the V_N + 2H defect close to the Al2O3/GaN(0001) interface (1.5 Å into the GaN from interface 1, the Ga face, (0001), of GaN against Al2O3) was studied in HISS (remark: one site in one model; one charge is only metastable; the same calculation in HSE06 missed its lab check), where its thermodynamic charge transition level ε(-1/-2) referenced to the GaN valence band maximum equals 4.44 eV.
Within HISS, silicon on the gallium site near the interface of Si3N4 on polar-face GaN (3.3 Å into the GaN from interface 1, the Ga face, (0001), of GaN against Si3N4) (remark: one site in one model; the same calculation in HSE06 missed its lab check) is found to have a thermodynamic charge transition level ε(+1/0) referenced to the GaN valence band maximum of 3.86 eV and a thermodynamic charge transition level ε(0/-1) referenced to the GaN valence band maximum of 4.05 eV.
near-interface Ga vacancy in a pseudomorphic Al0.5Ga0.5N/GaN(0001) heterostructure (6.2 Å into the GaN from interface 1, the Ga face, (0001), of GaN against Al0.5Ga0.5N, at a site bonded to 4 N) was studied in HSE06 hybrid DFT (remark: one site in one model; the defect moves or rebonds away from this site; this method missed its lab check), where its thermodynamic charge transition level ε(+4/+3) referenced to the GaN valence band maximum equals 0.18 eV, its trap depth below the GaN conduction band edge, +4/+3 transition equals 3.03 eV, its thermodynamic charge transition level ε(+4/+3) referenced to the Al0.5Ga0.5N valence band maximum equals 0.65 eV, its trap depth below the Al0.5Ga0.5N conduction band edge, +4/+3 transition equals 3.50 eV, its thermodynamic charge transition level ε(+3/0) referenced to the GaN valence band maximum equals 0.87 eV and its trap depth below the GaN conduction band edge, +3/0 transition equals 2.34 eV.
Within TASK, interstitial O near the interface of SiO2 on the polar faces of GaN (5.1 Å into the GaN from interface 2, the N face, (000-1), of GaN against SiO2, bonded to 4 Ga at charge +2, bonded to 3 Ga at charge -2) (remark: one site in one model; includes a wider rearrangement of the stack; the defect moves or rebonds away from this site; the same calculation in HSE06 missed its lab check) is found to have a thermodynamic charge transition level ε(+2/+1) referenced to the GaN valence band maximum of 1.28 eV and a thermodynamic charge transition level ε(+1/0) referenced to the GaN valence band maximum of 1.05 eV.
Within HISS, a V_N–F complex near the Al2SiO5/GaN(0001) interface (0.8 Å into the GaN from interface 2, the N face, (000-1), of GaN against Al2SiO5) (remark: one site in one model; a metastable level in HSE06; includes a wider rearrangement of the stack; its depth differs with its charge; the same calculation in HSE06 missed its lab check) is found to have a thermodynamic charge transition level ε(+1/0) referenced to the GaN valence band maximum of 1.53 eV.
near-interfacial oxygen vacancy in the HfO2/GaN(0001) system (3.3 Å into the amorphous HfO2 from interface 1, the Ga face, (0001), of GaN against HfO2, at a site bonded to 4 Hf) was studied in HSE06 hybrid DFT (remark: one site in one model; one charge is only metastable; the glass itself may hold the carrier; not converged with the cell's size; this method missed its lab check), where its thermodynamic charge transition level ε(0/-1) referenced to the GaN valence band maximum equals 3.94 eV, its trap depth below the GaN conduction band edge, 0/-1 transition equals -0.73 eV, its thermodynamic charge-state transition energy (0/-1) measured from the valence band top of amorphous HfO2 equals 4.83 eV, its EC − Et (0/-1, a-HfO2) equals 0.73 eV, its thermodynamic charge transition level ε(-1/-2) referenced to the GaN valence band maximum equals 3.58 eV and its trap depth below the GaN conduction band edge, -1/-2 transition equals -0.37 eV.
near-interface Ga vacancy in a pseudomorphic Al0.25Ga0.75N/GaN(0001) heterostructure (4.2 Å into the Al0.25Ga0.75N from interface 1, the Ga face, (0001), of GaN against Al0.25Ga0.75N, at a site bonded to 4 N) was studied in HSE06 hybrid DFT (remark: one site in one model; this method missed its lab check), where its thermodynamic charge transition level ε(0/-1) referenced to the GaN valence band maximum equals 1.40 eV, its trap depth below the GaN conduction band edge, 0/-1 transition equals 1.81 eV, its thermodynamic charge transition level ε(0/-1) referenced to the Al0.25Ga0.75N valence band maximum equals 1.58 eV, its trap depth below the Al0.25Ga0.75N conduction band edge, 0/-1 transition equals 2.13 eV, its thermodynamic charge transition level ε(-1/-2) referenced to the GaN valence band maximum equals 1.76 eV and its trap depth below the GaN conduction band edge, -1/-2 transition equals 1.45 eV.